{"formula": "rhombohedral LiNbO3", "sg": "R3c, No. 161", "case": "interstitial F (F_i)", "xc": "HSE", "remark": "the guest may have taken a host atom's site; this charge state isn't settled", "shortest F–Nb separation, defect charge +3 [Å]": 2.09, "shortest F–Li separation, defect charge +2 [Å]": 2.12, "shortest F–Li separation, defect charge +1 [Å]": 2.07}